Calculated properties

formula, space group, case, theory, remark, result
La4AgIn, P4/mmm, "(110) surface, 8.3 Å film", HSEsol, -, computed band gap 0.00 eV
WP₂, Cmc2₁, -, BEEF-vdW, -, density of states within about 0.4 eV of the Fermi energy 0.189 states/eV per atom
CoZnSn, -, "(100)-oriented film, thickness ≈ 10 Å, indices referred to the ordered cell, Mn substituted for the outermost Co", PBEsol, -, WF 4.43 eV
FePd₂Ni₆(010), C2/m, slab thickness = 3.6 Å, HSE06, -, WF 4.42 eV
Nb₂Co₇, C2/m, -, r²SCAN, doubtful, bulk modulus 198 GPa
Zn₂In₂S₅, R3m, "free-standing 2D crystal, 1 monolayer", rVV10, -, E_form -0.65 eV per atom
BaCdOSe, P6₃mc, "In_Cd, 1/8 substitution", HSE06, -, computed ε(lowest unoccupied) − ε(highest occupied) 0.000 eV
Y₄SiSb₂, I-42d, "Hf_Y, 1/16 substitution", HSE06, -, density of states within about 0.4 eV of the Fermi energy 0.682 states/eV per atom
Ga7AlN5As3, P1, -, GAM, -, density of states within about 0.4 eV of the Fermi energy 0.082 states/eV per atom
ordered Cs₁.₅K₀.₅S, P-4m2, "Cs_K⁰, 24 atoms/cell", GW (G0W0@HSE06), -, computed widest gap in the density of states around EF 3.494 eV; computed ε(lowest unoccupied) − ε(highest occupied) 3.494 eV
Co₂AgCu(100), I4/mmm, slab thickness = 7.1 Å, PBEsol, -, net magnetization 0.91 μ_B/atom
PdAu4Al, Amm2, -, EAM (force field), -, volume 16.6 Å^3/atom
Li₂In₂SiS₆, Cc, "Li_Si⁰, supercell size: 44 atoms, reference: pure elements", PBEsol, -, defect formation energy 2.62 eV
MgCuP, P4/nmm, "(001) surface, 6.1 Å film", HSE06, -, surface energy 0.80 J/m^2
HfNbCoSi₂, C2/m, -, PET-OMat-S (machine-learned potential), -, E_form -0.76 eV per atom
Pd₃Bi₂MnO₈, P-1, "Sb_Bi, 1/4 substitution", r2SCAN+rVV10, doubtful: it includes the strain energy of another functional's geometry, substitution energy 0.30 eV
Li2WPd9, P4/mmm, -, HISS, -, computed band gap 0.00 eV
Hf₃S₂Te₄, P3m1, "As_Te (site 1 of 4), 1/16 substitution", r2SCAN+SOC, -, density of states within about 0.4 eV of the Fermi energy 0.157 states/eV per atom
Sn₂ZnO₃, Pmn2₁, "free-standing 2D crystal, 1 monolayer", r²SCAN, doubtful: it includes the strain energy of another functional's geometry, E_form -1.29 eV per atom
MgZrPdZn, F-43m, "(110) surface, 18.3 Å film", r²SCAN, -, mean nearest-neighbour distance 2.762 Å; geometric slab thickness excluding atomic radii 16.20 Å; minimum atomic pair distance r_min 2.647 Å
La₃NiSn(10-10), P6₃/mmc, slab thickness = 19.2 Å, HISS, -, density of states within about 0.2 eV of the Fermi energy 0.743 states/eV per atom
SbBO₃, -, "Zn_Sb in a sheet, 1/6 substitution", HSE06, doubtful, EA 6.02 eV
Ti3V2C5, C2/m, -, r²SCAN, -, E_form -0.86 eV per atom
InGa₂N₂As, P3m1, "Vac_Ga⁰ (next to 4 N), 48 atoms/cell", PBEsol, doubtful, total magnetic moment per cell 0.333 μB; largest atomic spin magnetic moment 0.037 μB